First-principles data

Crystal	Symmetry	Functional	Lowest photon energy with direct absorption coefficient α_dir ≥ 1 μm⁻¹ [eV]	Calculated absorption edge offset above E_g [eV]	Lowest photon energy with direct absorption coefficient α_dir ≥ 10 μm⁻¹ [eV]	Direct-transition absorption coefficient α(589 nm) [per μm]	Maximum theoretical PV efficiency for a 0.5-micrometer-thick absorber (direct absorption only) [%]
Cs2CdCr4O14·2H2O	P-1	r2SCAN shifted to the HSE06 gap	4.23	0.05	4.37	0.00	0.0